Computed values

PdNiTe4 in P2/m, +2.25% shear strain between [010] and [100] / MS2 / near-Fermi-level density of states (DOS, window half-width ≈ 0.2 eV): 0.468 states/eV per atom
Ir2Ni6GeSi7 in Pm / SevenNet-l3i5 (machine-learned potential) / average volume per atom: 13 A^3/atom
monoclinic AlSc3O6 in Cm / MACE-MPA-0 (machine-learned potential) (remark: without LO-TO splitting) / maximum zone-center phonon frequency (no LO-TO splitting): 696 cm-1
trigonal Zr2Si6C5Ge3 in P3m1 / PET-OMAD-S (machine-learned potential) (remark: doubtful: it includes the strain energy of another functional's geometry) / formation enthalpy: 0.0 eV/atom
GaAlP2 in R3m, at 1.5 GPa / GGA-PBEsol (remark: doubtful: the k-points may have missed a band edge, or a crossing of bands) / average electron effective mass: 0.39 m_0
Hf3Ti2N5 in R-3m, +2% uniaxial strain along [0001] / GGA-PBE / calculated band gap: 0.0 eV
KMgScH6 in P-6m2 / GGA-PBEsol / formation enthalpy: -0.2 eV/atom
tetragonal Al7Sn in P4/mmm / GGA-PBEsol / average volume per atom: 18 A^3/atom
Cu2TlTe2 in I4/mmm, at 1 GPa / MACE-MPA-0 (machine-learned potential) / average volume per atom: 25 A^3/atom
monoclinic ordered HfS0.5SeTe0.5 in Cm / DFT-LDA (remark: doubtful) / near-Fermi-level density of states (DOS, window half-width ≈ 0.2 eV): 0.104 states/eV per atom
rhombohedral MoSTe in R3m / vdW-DF-cx / softest optical mode frequency at q = 0 (negative if unstable): 161.5 cm-1
cubic perovskite lead titanate, P = 2.5 GPa / HSE06 hybrid DFT / calculated direct gap Eg,dir: 2.691 eV
trigonal ScIn5N6 in P31m, lattice parameters set to In5AlN6 values / r2SCAN meta-GGA / elastic modulus C13: 137.9 GPa / elastic modulus C33: 245.5 GPa / elastic modulus C44: 46.12 GPa / polycrystalline Poisson's ratio ν (Hill average): 0.374 / longitudinal sound velocity vl (polycrystalline): 6.049 km/s / isotropic aggregate VS: 2.712 km/s
hexagonal TlFe3Te3 in P63/m / r2SCAN meta-GGA / near-Fermi-level density of states (DOS, window half-width ≈ 0.4 eV): 0.687 states/eV per atom / electron spin polarization in an energy window around EF: 1.19 % / maximum site-projected spin moment: 2.545 μB
ZrTiCl8 in P2 / PBE+D3(BJ) (remark: doubtful) / average electron effective mass: 5.61 m_0
GeSi3 in P3m1, -1.2% biaxial strain in the (0001) plane / GGA-PBE / strain energy Es: 4.115 meV/atom / mean in-plane stress (negative in compression): -2.597 GPa
trigonal tin carbide (SnC) in P3m1 / GGA-PBEsol / mass density: 6.660 g/cm3 / average distance from each atom to its closest neighbor: 1.972 Å / a-axis lattice constant: 3.540 Å / lattice parameter c: 9.010 Å / first-shell ⟨d⟩ at the Sn site: 2.198 Å
orthorhombic NiCo2Mn in Pmma, +1% [010] uniaxial strain / MEAM (force field) / strain energy Es: 0.547 meV/atom / axial stress under uniaxial loading (tensile positive): 1.576 GPa
trigonal InAl2As2Bi in P3m1, lattice parameters set to InAl2As2Sb values / r2SCAN meta-GGA / bulk modulus K: 61 GPa
Ca2FeSbO6 in P21/m / r2SCAN+rVV10 (remark: not the ground state) / maximum site-projected spin moment: 4.131 μB
WTaS3Se in Cm / MACE-MPA-0 (machine-learned potential) (remark: doubtful: it includes the strain energy of another functional's geometry) / formation enthalpy: -0.8 eV/atom
tetragonal Ga2Pd2Sm in I4/mmm, +2% equibiaxial strain in (110) / DFT-LDA / strain perpendicular to the (110) plane: -1.527 %
PbAlS2F in P4/mmm, +4.5% shear strain between [001] and [100] / GGA-PBEsol / average distance from each atom to its closest neighbor: 2.303 Å / shortest center-to-vertex distance in the Al coordination polyhedron: 1.876 Å / longest center-to-vertex distance in the Al coordination polyhedron: 1.876 Å
Ga4P2AsSb in Pmm2 / GFN1-xTB (tight binding) / average volume per atom: 24 A^3/atom